With r2SCAN meta-GGA, we obtain for monoclinic Ag3 S2 Tl1 [C2/m, no. 12] a net spin moment of 0.00 Bohr magnetons per atom.